{"formula": "additional C atom in a-Ta₅₀Si₂₀N₃₀", "case": "cell average, transition state limiting the easiest long-range path", "xc": "r2SCAN", "remark": "a learned potential made the glass", "C–host nearest-neighbor distance [Å]": 1.93, "CN of C": 4.7}